DFT results

HSE06 on r²SCAN geometries run on Mo interstitial in a-ZrO2, averaged over the lowest-energy site in each cell (remark: not checked against measurements; a learned potential made the glass) finished: (5+/4+) thermodynamic transition level above the valence band edge = 2.46 eV, (4+/3+) thermodynamic transition level above the valence band edge = 2.81 eV